Simulation summary

CaMgZn2Al2 in P-3m1, neutral Zn vacancy, 36-atom cell by LDA -> density of states within about 0.4 eV of the Fermi energy 0.400 states/eV per atom
Al5 Ba5 Si1 in P-6m2, neutral Ba vacancy defect (Vac_Ba) (16-fold site), 44-atom host supercell by r2SCAN -> density of states within about 0.4 eV of the Fermi energy 0.508 states/eV per atom
Co1 Cu1 Hf1 Sc1 in F-43m by BEEF-vdW -> density of states within about 0.4 eV of the Fermi energy 0.770 states/eV per atom, spin polarization near E_F -1.00 %, max. atomic spin moment m_s 0.294 μ_B
CoTeBr in Pmmn, neutral Br-on-Te antisite, 24-atom cell by r²SCAN+rVV10 -> density of states within about 0.4 eV of the Fermi energy 0.461 states/eV per atom, spin polarization near E_F -7.79 %, total spin moment m_s of the cell 1.688 μ_B, max. atomic spin moment m_s 0.687 μ_B
As3 S2 Te1 Y6 in C2/m, neutral S vacancy defect (Vac_S), 36-atom host supercell by r²SCAN+SOC -> density of states within about 0.4 eV of the Fermi energy 0.341 states/eV per atom
Cu1 Ge1 Mn2 in P4/mmm, neutral Ge vacancy defect (Vac_Ge), 32-atom host supercell by r²SCAN+rVV10 -> density of states within about 0.4 eV of the Fermi energy 0.677 states/eV per atom, spin polarization near E_F -38.70 %, max. atomic spin moment m_s 3.602 μ_B
Ba2V5O9 in P4/mmm, S substituting for O (site 4 of 4), 1 in 18 by r²SCAN+rVV10 -> density of states within about 0.4 eV of the Fermi energy 0.374 states/eV per atom
Ag1 Au2 Mg2 in P4/mbm by PBEsol -> density of states within about 0.4 eV of the Fermi energy 0.304 states/eV per atom
Ge2Si13C in Cm, neutral Si vacancy (site 2 of 13), 32-atom cell by HISS -> density of states within about 0.4 eV of the Fermi energy 0.082 states/eV per atom
Fe1 Ga5 Ta1 in P4/mmm by TASK -> density of states within about 0.4 eV of the Fermi energy 0.426 states/eV per atom
Mo1 Se3 Te1 Zr1 in P3m1 by LDA -> density of states within about 0.4 eV of the Fermi energy 0.442 states/eV per atom
PdAl3 in P21/m by HSE06 -> density of states within about 0.4 eV of the Fermi energy 0.212 states/eV per atom